Simulation summary

Ca3HgN (space group Cmcm, #63), element: F | r²SCAN | average F binding energy at interstitial sites 6.03 eV atom⁻¹ | volumetric strain ΔV/V0 due to filling with F 4.1 % | fluorine uptake in atoms per formula unit 0.5 | ΔE vs. competing phases (F-filled host) 103 meV per atom | average binding energy of inserted F 6.03 eV